{"compound": "HfWN2 (hafnium tungsten nitride)", "space_group": "P-6m2, No. 187", "method": "MACE-MPA-0 (machine-learned potential)", "C44 [GPa]": 81.55, "Poisson's ratio (Voigt–Reuss–Hill average)": 0.287, "isotropic aggregate VP [km s⁻¹]": 4.600, "transverse wave speed cT in a polycrystalline solid [km s⁻¹]": 2.512, "elastic-constant Debye temperature TD [K]": 376.9}
{"compound": "InGaSb2", "space_group": "P3m1", "method": "LDA", "remark": "doubtful", "C44 [GPa]": 21.38, "Poisson's ratio (Voigt–Reuss–Hill average)": 0.283, "Vickers hardness (empirical model) [GPa]": 3.798, "isotropic aggregate VP [km s⁻¹]": 3.792, "transverse wave speed cT in a polycrystalline solid [km s⁻¹]": 2.086, "elastic-constant Debye temperature TD [K]": 221.0}
{"compound": "InGaNAs", "space_group": "P3m1, No. 156", "method": "PET-MAD-S 1.6 (machine-learned potential)", "C44 [GPa]": 30.35, "Poisson's ratio (Voigt–Reuss–Hill average)": 0.376, "Vickers hardness (empirical model) [GPa]": 3.205, "isotropic aggregate VP [km s⁻¹]": 4.222, "transverse wave speed cT in a polycrystalline solid [km s⁻¹]": 1.884, "elastic-constant Debye temperature TD [K]": 237.2}
{"compound": "ordered In0.5Ga0.5AlO3", "space_group": "R3, No. 146", "method": "MACE-MPA-0 (machine-learned potential)", "C44 [GPa]": 89.43}
{"compound": "Fe-Co-Ni compound Fe5Co4Ni", "space_group": "P4/mmm, No. 123", "method": "EAM (force field)", "C44 [GPa]": 123.6, "Poisson's ratio (Voigt–Reuss–Hill average)": 0.340}
{"compound": "PbRuO4 (lead ruthenium oxide)", "space_group": "P-421m, No. 113", "method": "MACE-MPA-0 (machine-learned potential)", "C44 [GPa]": 9.42}
{"compound": "ferroelectric lithium niobate", "experimental value": "C44 60 GPa (single crystal, constant field), Poisson's ratio 0.258 (trigonal, single crystal, 293 K, Hill average of single-crystal constants, adiabatic, resonance), longitudinal speed of sound 6.57 km/s (acoustic velocity for backward Brillouin scattering), transverse speed of sound 3.57 km/s, Debye temperature 503 K", "method": "MACE-MPA-0 (machine-learned potential)", "C44 [GPa]": 33.29, "Poisson's ratio (Voigt–Reuss–Hill average)": 0.300, "isotropic aggregate VP [km s⁻¹]": 5.889, "transverse wave speed cT in a polycrystalline solid [km s⁻¹]": 3.148, "elastic-constant Debye temperature TD [K]": 468.1}
{"compound": "TaN (tantalum nitride)", "space_group": "I41md, No. 109", "method": "SevenNet-0 (machine-learned potential)", "C44 [GPa]": 136.8, "Poisson's ratio (Voigt–Reuss–Hill average)": 0.308, "isotropic aggregate VP [km s⁻¹]": 6.014, "transverse wave speed cT in a polycrystalline solid [km s⁻¹]": 3.171, "elastic-constant Debye temperature TD [K]": 474.9}
{"compound": "Ca3La3Pb2", "space_group": "R-3m", "method": "SevenNet-l3i5 (machine-learned potential)", "C44 [GPa]": 11.28, "Poisson's ratio (Voigt–Reuss–Hill average)": 0.314, "isotropic aggregate VP [km s⁻¹]": 2.891, "transverse wave speed cT in a polycrystalline solid [km s⁻¹]": 1.506, "elastic-constant Debye temperature TD [K]": 155.9}
{"compound": "V-Mn compound V2Mn", "space_group": "P-3m1, No. 164", "method": "SevenNet-l3i5 (machine-learned potential)", "C44 [GPa]": 45.21, "Poisson's ratio (Voigt–Reuss–Hill average)": 0.342, "isotropic aggregate VP [km s⁻¹]": 6.116, "transverse wave speed cT in a polycrystalline solid [km s⁻¹]": 2.994, "elastic-constant Debye temperature TD [K]": 430.1}
{"compound": "Y2ScInN4", "space_group": "R3m", "method": "PET-MAD-S 1.6+D3(BJ) (machine-learned potential)", "C44 [GPa]": 95.89, "Poisson's ratio (Voigt–Reuss–Hill average)": 0.236}
{"compound": "Fe-Pt-Ni compound Fe2PtNi9", "space_group": "P-3m1, No. 164", "method": "EAM (force field)", "C44 [GPa]": 63.38, "Poisson's ratio (Voigt–Reuss–Hill average)": 0.323, "isotropic aggregate VP [km s⁻¹]": 5.169, "transverse wave speed cT in a polycrystalline solid [km s⁻¹]": 2.641, "elastic-constant Debye temperature TD [K]": 395.3}